silicon (space group Fd-3m) substitutionally doped with oxygen to 3.9×10²⁰ atoms/cm³ (0.781 atomic percent) (ordered uncharged dopants of point symmetry mm2, r2SCAN-optimized lattice of the undoped material, spin-orbit effects ignored) was studied in TASK on r2SCAN geometries (remark: not checked against measurements; other states lie between the host-like edges), where its theoretical E_g(doped) − E_g(undoped), taken between host-like band edges equals 0.046 eV.
Within HSE06 on r2SCAN geometries, N_i at the ⟨c⟩ screw threading dislocation core in AlN (P6_3mc) (Burgers vector b = [0001], ξ ∥ [0001], most stable core structure found, defect spacing of 10.0 Å along the dislocation line) (remark: not checked against measurements) is found to have a charge transition level ε(-1/-3) in the bulk, relative to the VBM of 4.99 eV.
Antimony on the zirconium site in monoclinic ZrO2 (P2_1/c) (net magnetization 1 μB (q = 0), 0 μB (q = -1)) was studied in HSE06 (remark: one charge is never the lowest (negative U); such values missed their lab check), where its photoluminescence linewidth at 0 K for recombination of a conduction-band electron with the defect in charge state 0 equals 0.58 eV.
Germanium on the silicon site in α-Si3N4 (6c Wyckoff site, 4 N neighbors at an average of 1.74 Å, chemical potentials referenced to the elemental phases (Δμ_i = 0)) was studied in HSE06 (remark: not checked against measurements), where its formation energy in the -4 charge state with the Fermi level at the valence band maximum equals 24.48 eV.
Within r2SCAN, magnesium on the aluminum site in IrAl (Pm-3m) is found to have a QTAIM atomic charge q(Mg) of 1.64 e, a local magnetic moment on Mg of 0 μB, a trace of the relaxation volume tensor of 1.2 Å3, a shortest Mg-Ir interatomic distance of 2.64 Å and a shortest Mg-Al interatomic distance of 2.97 Å.
Within RPBE on r2SCAN geometries, vacancy-mediated migration of antimony in Hf (P6_3/mmc) (substitutional on the Hf site, paired with V_Hf) (remark: not checked against measurements) is found to have an activation energy for migration within the (001) plane of 0.94 eV, an upper-bound activation energy for migration in three dimensions of 1.07 eV, a highest saddle-point energy for solute jumps, relative to the most stable solute–vacancy pair of 0.82 eV and an impurity–vacancy binding energy (positive if attractive) of 0.26 eV.
Within LAK with a full core hole on r2SCAN geometries, an O atom (neighbours Ga at 1.81 Å (which has 4 O), Ga at 1.82 Å (4 O), Zn at 2.07 Å (4 O); 3.41 Å from the defect) at an O vacancy (charge 0; the missing O was bonded to 2 Ga and 1 Zn; nearest metals Ga at 1.2 Å, Ga at 1.6 Å, Zn at 2.5 Å, Ga at 3.1 Å and Ga at 3.3 Å) in amorphous Ga-Zn oxide (Ga:Zn = 5:1) (remark: such values missed their lab check; a learned potential made the glass) is found to have a ΔE_onset (O K-edge XAS, relative to the same atom without the defect) of -0.36 eV and an O K-edge XANES centroid shift (same atom, with defect minus without) of 0.21 eV.
Within r2SCAN, phosphorus at the coincidence-lattice interface between Cu(111) and the C-terminated (-1-1-1) face of cubic 3C-SiC (one solute atom per 0.72 nm², with SiC strained -1.4% and -1.4% to fit a 13:9 surface-cell match at 13.9° rotation) (remark: this method missed its lab check; an idealized interface, with no sites tried inside the SiC; includes a transfer of charge that parted faces wouldn't have) is found to have a Rice-Wang change in cleavage work per impurity atom (negative when embrittling), impurity left on the SiC side of the cleaved interface of -0.87 eV and a solute-induced change in the work of separation per unit area, with the solute left on the SiC fracture surface of -0.19 J/m².
Within r2SCAN ΔSCF, nitrogen on the oxygen site adjacent to zinc on the gallium site in β-Ga2O3 (C2/m) (charge 0, on the O site with 3 Ga at 1.84 to 1.94 Å and the Ga site with 4 O at 1.84 to 1.87 Å, atom: Zn with 3 O at 1.90 to 1.97 Å and 1 N at 2.00 Å, part of the defect) (remark: such values missed their lab check, which had only other elements) is found to have a Zn 2p core-level binding energy shift relative to substitutional Zn on the Ga site in charge state -1 of 0.52 eV, a Zn 2p BE shift due to initial-state effects, relative to the Zn-on-Ga defect at q = -1 of 1.10 eV and a Zn 2p XPS shift due to final-state effects (referenced to zinc substituting for gallium in the -1 charge state) of -0.58 eV.
Within r2SCAN+rVV10//rev-vdW-DF2, the reaction Ni(tmeda)Cl* + Al(CH3)2Cl2* → Ni(tmeda)(CH3)Cl* + Al(CH3)Cl2* on Al-terminated Ni2Al3(10-11) (tmeda: tetramethylethylenediamine) (remark: the same calculation in rev-vdW-DF2 missed its lab check; the barrier may be far too high, as the path may not begin at the reactant's lowest pose; further bonds break past the saddle) is found to have an activation energy E_a (reference: reactants adsorbed separately) of 1.74 eV.
A surface Hf atom (bonded to 6 O; 1.7 Å below the adsorbate-free surface's top heavy atom; one of 3 alike) beside reacted SiH2 (turned into H3OSi (with OH from the slab, on O)) on amorphous HfO2 with 6.7 OH per nm² (coverage 0.84 per nm²) was studied in PBEsol ΔSCF on r2SCAN+rVV10 geometries (remark: its lab check passed, but had no case like this; one small patch, and a learned potential made the glass; its calibration, in a metal, may not carry over; other products may be lower; less sure, as electrons probably drifted into a level that the hole pulls down; less sure for a transition metal in a compound), where its binding energy E_b of the hafnium 4f7/2 level with respect to the vacuum level of the surface without adsorbates (calibrated to one measured line) equals 19.76 eV.
Within rev-vdW-DF2//r2SCAN+rVV10, the ligand transfer F* + Hhfac → hfac* + HF, which hands hfac to the added Ga atom (originally bonded to 6 F) on GaF3(01-12) with one added GaF3 unit (2.01 nm² cell) (remark: not checked against measurements) is found to have an adsorption energy of the reactant in the initial state, negative when bound of -0.70 eV and a ΔE_rxn (separated reactants → separated products, lowest-energy surface configuration found) of -0.48 eV.
Within PBEsol on r2SCAN+rVV10 geometries, an unsupported 6-cation-layer (001) slab cleaved from ferroelectric o-Hf0.5Zr0.5O2 (Pca21) (polar axis c, Hf and Zr in alternate planes, 1×2 cell, with 2 × (OH⁻ added on the positive face and H⁺ added on the negative face), doped with 1 Y for Hf and 1 interstitial H per 53 Å² cell, dopants in the outermost cation layer at the polarization's negative face) (remark: not checked against measurements) is found to have a dissolution energy of bixbyite Y2O3 and H2O in the host, releasing monoclinic HfO2 of -1.573 eV per Y.
Within PBEsol, La migration along the fcc Rh Σ11 (113)[1-10] symmetric tilt GB (remark: the same calculation in r2SCAN missed its lab check) is found to have an energy of the segregated solute minus that at its most stable site in bulk Rh of -1.56 eV.
the reaction SiH3N(CH3)2* → N(CH3)2* + SiH3* on Si-terminated NbSi2(10-12) precovered with 5.2 I per nm² (1.53 nm² cell) was studied in optB88-vdW//rev-vdW-DF2 (remark: the same calculation in rev-vdW-DF2 missed its lab check on clean surfaces' barriers; the layer rearranges into a higher form than its reference, and a lower one may exist; further bonds break past the saddle), where its E_TS − E(gas-phase reactant) equals 0.81 eV.
An N atom (in C2H6N; bonded to 2 C, and to 2 Co of the surface) of the adsorbed product of the step Ti(NMe2)4 → Ti(NMe2)3* + NMe2* on clean Co(0001) (at a coverage of 1.19/nm²) was studied in RPBE ΔSCF on r2SCAN+rVV10 geometries (remark: not checked against measurements; the product may have lower forms), where its N 1s BE shift vs. N bonded to 2 C and Ti in Ti(NMe2)4(g) (adsorbate-free surface WF added) equals 0.07 eV.
Within HSE06-D3(BJ)//r2SCAN+rVV10, the ligand transfer F* + AlF(CH3)2 → CH3* + AlF2(CH3), which hands CH3 to a top Li atom (originally bonded to 5 F) on LiF(100) (1.18 nm² cell) (remark: not checked against measurements) is found to have an adsorption energy of the reactant in the initial state, negative when bound of -1.73 eV and an energy of reaction between the separated reactants and the separated products of 1.55 eV.
Within HISS, oxygen vacancy near the a-Al2O3/a-SiO2 interface (2.1 Å into the amorphous Al2O3 from interface 1, total charge +2, reaction: H in the O vacancy + H on a nearby anion → the vacancy + H2) (remark: one path at one site in one model; an end point may not be fully relaxed; may include a change elsewhere in the stack; not checked against measurements) is found to have a reverse activation energy of 1.13 eV.
A Ga atom (bonded to 5 O; 3.18 Å from the defect) at an O vacancy (charge +2; the missing O was bonded to 2 In and 1 Ga; nearest metals In at 2.2 Å, In at 2.2 Å, Ga at 2.9 Å, In at 3.1 Å and Ga at 3.2 Å) in In-Ga-O in the amorphous phase (In:Ga at. ratio 2:1) was studied in r2SCAN (remark: such values missed their lab check; a learned potential made the glass), where its C_Q (e²qQ/h) of ⁷¹Ga equals -9.8 MHz and its quadrupolar asymmetry parameter η_Q equals 0.80.
Within PBEsol, the band of the bend of OH bonded to Si (mixed with the Si-O stretch of OH bonded to Si; motion of the slab's own bonds; the higher in wavenumber of 2 such; one mode per cell) at the reacting site before the step O-MoOCl3* + H2O → O-MoOCl2(OH)* + HCl (earlier: MoOCl4 binds at O-H and loses Cl as HCl) on α-cristobalite SiO2(101) surface with 4.9 single silanol groups per nm² (A_cell = 1.6 nm²) (remark: not checked against measurements) is found to have an integrated IR absorption intensity per cell, polarised along the surface normal of 120 km/mol.
Within r2SCAN with a full core hole, an O atom (neighbours Ga at 1.89 Å (which has 5 O), Ga at 1.91 Å (5 O), In at 2.11 Å (5 O)) in In-Ga-O in the amorphous phase (In:Ga at. ratio 1:2) (pristine, quenched model 5, 1 eV broadening, energies calibrated against the measured ZnO peak) (remark: such values missed their lab check; a learned potential made the glass) is found to have a photon energy at which the O K-edge absorption cross section first reaches 0.25 Mb of 532.01 eV, an E_centroid (O K-edge XAS, 528–548 eV) of 538.81 eV, an energy of the 1st of 2 peaks in the oxygen K-edge X-ray absorption spectrum of 534.4 eV and an O K-edge absorption peak energy (2nd of 2 peaks) of 538.7 eV.
Within PBEsol on HSE06 geometries, Cu on Zn's site next to Mg on Zn's site in wurtzite ZnO (P63mc) (charge +1, spin 1, about C1 symmetry, nucleus: Zn with 4 O at 1.95 to 2.04 Å, 3.31 Å from the atom with the most spin) is found to have a ⁶⁷Zn quadrupolar coupling constant C_Q of 10.0 MHz and a spin density integrated over the atom's Voronoi cell of 0.008 electrons.
the gas-phase ligand exchange Rh(EtCp)(cod) + Al(CH3)3 → Rh(CH3)(cod) + Al(EtCp)(CH3)2 (cod: 1,5-cyclooctadiene) was studied in ωB97X-D3(BJ), where its r_Rh–C (new bond in product 1) equals 2.03 Å, its Mayer bond order of the new Rh-C bond in the first product equals 0.95, its Hirshfeld atomic charge of rhodium in product 1 equals 0.34 e, its distance between the newly bonded Al and C atoms in the second product equals 2.25 Å, its MBO of the newly formed Al–C bond in product 2 equals 1.87 and its net charge on Al in the second product from Hirshfeld population analysis equals 0.48 e.
Within r2SCAN, a Zn atom (with a share of the trapped electrons; neighbours O at 1.92 and 2.05 Å; H at 1.81 Å; nearest metal In at 2.54 Å; 1.25 Å from the defect) at an O vacancy with one H 2.5 Å away (charge -1; as H on metal; the missing O was bonded to 1 In and 2 Zn; the metals nearest to the vacant site are Zn at 1.2 Å, In at 1.9 Å, Zn at 2.8 Å, Ga at 3.1 Å and Ga at 3.4 Å) in amorphous InGaZnO4 of low density (5.24 g/cm³) (remark: not checked against measurements; a learned potential made the glass; metals trap two of the electrons, and in HSE06 such forms are almost never as stable as charge +1; without the cell's charged background, about 0.2 eV higher per unit of positive charge; with the core hole its sign may differ) is found to have an initial-state contribution to the Zn 1s binding energy shift from the average over Zn atoms in the defect-free film of 1.06 eV and an initial-state Zn 1s core-level binding energy shift relative to the same atom in the defect-free structure of 1.00 eV.
Within HSE06 on r2SCAN geometries, the recoil ejection of MoCl from the surface of MoS2 monolayer with S partially exchanged for Cl (8.6 × 10¹⁴ cm⁻²) (Mo at z_top − 1.97 Å (z_top = highest atom), MoCl kicked as one unit along the outward normal with its shared ligands, bonded to the surface via 3 Mo-S, 2 Mo-Cl and 2 Cl-Mo, A = 1.40 nm², T = 0 K) (remark: not checked against measurements) is found to have a frozen-fragment dissociation energy for loss of neutral MoCl of 8.46 eV.
an isolated pair of neutral Re and Ir atoms (lowest electronic state found, relative to the separate atoms) was studied in scalar-relativistic ωB97M-V (remark: not checked against measurements), where its pair potential V(r) at r = 0.45 Å equals 7594.6 eV, its pair potential V(r) at r = 0.5 Å equals 5333.3 eV, its pair potential V(r) at r = 0.6 Å equals 2695.7 eV, its pair potential V(r) at r = 0.7 Å equals 1473.4 eV, its pair potential V(r) at r = 0.8 Å equals 840.2 eV and its pair potential V(r) at r = 0.9 Å equals 491.9 eV.
Within PBE0-D3(BJ)/SMD//B3LYP-D4, the aqueous cleavage of the Ga-N bond of Ga(OH)F(H2O)-NHGa(OH)2(H2O) (a cluster model of GaN) by HF2⁻ (3 further explicit waters, etchant at 1 mol/L, a path on which the metal first binds the new group) (remark: this method missed its lab check; includes the metal's uptake of water; the metal may hold too few waters; forms with a further bridge, which can be much lower, were left out) is found to have a ΔG(separated reactants → reactant complex) at 25 °C of -0.9 kJ mol⁻¹, a Gibbs free energy change at 25 °C from the separated reactants to transition state 1 (Ga-F bond-forming step) of 11.4 kJ mol⁻¹, a G_rel of the 1st intermediate (intact bond, new metal-bound group other than H2O, T = 25 °C, referenced to separated reactants) of -15.3 kJ mol⁻¹, a G_rel(TS2) at 25 °C (Ga–F bond making, isolated reactants = 0) of 4.7 kJ mol⁻¹, a Gibbs energy of the 2nd intermediate with respect to the infinitely separated reactants at 25 °C (bond retained, new group other than water coordinated to the metal) of -20.1 kJ mol⁻¹ and a Gibbs free energy of TS3 (Ga-N bond cleavage and H transfer) relative to the separated reactants at 25 °C of 42.3 kJ mol⁻¹.
Within HSE06, boron on the gallium site adjacent to lithium on the gallium site in hexagonal GaN (charge -1, spin 1/2, about C1 symmetry, nucleus: B with 4 N at 1.61 to 1.66 Å, part of the defect, 1.61 Å from the atom with the most spin) (remark: in a test radical the isotropic part was over 25% off the all-electron value) is found to have a smallest-magnitude principal value of the ¹¹B hyperfine tensor of -16.8 MHz, an intermediate-magnitude principal value of the ¹¹B hyperfine tensor of -24.3 MHz, a principal ¹¹B hyperfine coupling constant with the largest absolute value of -25.4 MHz and a core contribution to A_iso(¹¹B) of 2.14 MHz.
Within TASK on r2SCAN+rVV10 geometries, a short-circuited metal-ferroelectric-metal capacitor with (001)-oriented Pca21 Hf0.5Zr0.5O2 and RuAl(110) electrodes (single-domain ordered-alloy film of 10 cation layers, abrupt interfaces, CsCl-type RuAl coherently strained to the film, cubic fluorite as the polarization reference) (remark: not checked against measurements) is found to have an E_z in the film (+z along the out-of-plane polarization) of 0.2 MV/cm.
Within r2SCAN, germanium on the tantalum site in Ta2N (P-31m) (rich limits from the elemental reference phases or the onset of spontaneous vacancy formation, neglecting secondary compound phases) (remark: not checked against measurements) is found to have a heat of solution of bulk germanium at the Ta-rich limit of 3.50 eV and a heat of solution of bulk germanium at the N-rich limit of 1.96 eV.
Within ωB97X-D3(BJ), the transition state of the gas-phase reaction Mo(N(CH3)2)4 + C6H5OH → Mo(OC6H5)(N(CH3)2)3 + HN(CH3)2 (singlet path; second reactant: a molecular model of a phenolic hydroxyl; surface modeled: an oxidised carbon mask, or a resist) is found to have a modulus of the imaginary frequency ω‡ of 822 1/cm and a Hirshfeld fragment charge (first reactant) of 0.16 e.
Within optB86b-vdW on r2SCAN geometries, interstitial Nb in Mo3Si (Pm-3n) (remark: not checked against measurements; it pushes an atom of Mo off its site) is found to have a Nb defect formation energy (reference: elemental bulk Nb) of 6.99 eV.